[isotropic Eliashberg theory in PBEsol] AcPd₂Si₂ [C2/c, monoclinic]: superconducting transition temperature from isotropic Eliashberg theory = 0.8 K